- CaMnO3 (Cmcm): r2SCAN+U net magnetization 0.60 μB/atom